Calculated properties

1. Si substituting for Cu at the coincidence interface of Al-terminated θ-CuAl2(001) with O-terminated α-quartz SiO2(0001), Γ = 1/1.08 atoms/nm², 3:5 interface supercell, twisted by 15°, SiO2 lattice strained 3.5% and -0.4%: r2SCAN meta-GGA (remark: not checked against measurements; an idealized interface, with no sites tried inside the SiO2; the partner has distorted; the conductor would break within itself first; the fracture surfaces are metastable; the bare oxygen-rich face may have a lower form) E_seg^FS, substitutional solute from bulk CuAl2 to the CuAl2 fracture surface (negative = bound) -0.11 eV